NaSnAsTe (P3m1, No. 156); DFT (r2SCAN); magnetic moment: 0.00 μB/atom